First-principles data

Q: What does r²SCAN give for LaAu4Cd2 [I4/mmm]?
A: The mean atoms-in-molecules (AIM) basin volume for La is 21.1 Å3, the mean atoms-in-molecules (AIM) basin volume for Au is 22.7 Å3 and the mean atoms-in-molecules (AIM) basin volume for Cd is 16.8 Å3.

Q: What does r²SCAN give for La5Sn3Br [P63/mcm]?
A: The total spin moment (SOC included) is 1.98 μB per formula unit.

Experimentally, Fe2O5Sr2 (brownmillerite, Ima2) has a Néel temperature of 700 K (approximate).
Task: estimate the r²SCAN result for orthorhombic Fe₂O₅Sr₂ [Pbam].
Answer: antiferromagnetic-to-paramagnetic transition temperature 782 K, magnetic transition temperature (MFA) 1160 K, Curie–Weiss temperature -1150 K, bandwidth of the spin-wave dispersion 132 meV, spin-wave velocity vsw (maximum) 48 km/s and slowest magnon speed 39 km/s

Q: What does r²SCAN give for NaBa4Ru3O12 [P63mc]?
A: The valence-band separation Ev1 − Ev2 within the VBM spin channel is 0.00 eV.

Q: What does r2SCAN+rVV10 give for orthorhombic PuTe₆Th [Amm2]?
A: The DOS at EF with SOC is 0.34 per eV per atom.

Q: What does r2SCAN + SOC give for NaCl·2H2O [P21/c]?
A: The spin splitting of the valence band is 0.00 meV, the valence-band spin-splitting strength αv is 0.00 eV Å, the energy separation of the spin-split conduction bands is 0.00 meV and the linear spin-splitting coefficient of the conduction band is 0.00 eV Å.

Task: estimate the r²SCAN result for tetragonal Al₃CuLa₂Pt₄ [P4̄m2].
Answer: plasma frequency 4.09 eV, Fermi velocity vF (rms) 4.37 ×10⁵ m/s, ρ0 × λ 13.7 ×10⁻¹⁶ Ω m², lowest Drude plasma frequency 2.60 eV, Drude plasma energy (maximum over directions) 4.66 eV and product of resistivity and electron mean free path along the most favourable axis 10.5 ×10⁻¹⁶ Ω m²

Q: What does r2SCAN+U+rVV10 give for orthorhombic Cl₂I₂NiTl₂ [Fmmm]?
A: The volume is 33 Å3/atom.

Task: estimate the r²SCAN result for rhombohedral PaSc₃Tc₃ [R3m].
Answer: worst-axis ρ0λ 15.7 ×10⁻¹⁶ Ω m²

Task: estimate the r2SCAN+rVV10 result for rhombohedral Cl₁₂PaTl₆ [R3̄].
Answer: N_6s(EF) of Tl in states/(eV·Tl atom) 0.64, N_6p(EF) of Tl in states/(eV·Tl atom) 0.096, N_6d(EF) of Pa in states/(eV·Pa atom) 0.045, N_5f(EF) of Pa in states/(eV·Pa atom) 0.095 and N_3p(EF) of Cl in states/(eV·Cl atom) 0.53

Q: What does r²SCAN give for orthorhombic AlMg₂Zn [Amm2]?
A: The g(EF) is 0.33 per eV per atom.

Task: estimate the r2SCAN shifted to the HSE06 gap result for CsK4GaO4 [Pbca].
Answer: n∞ 1.71, high-frequency relative permittivity 2.91, real refractive index (589 nm) 1.74, long-wavelength birefringence 0.007, optical birefringence at 589 nm 0.010 and Vd 28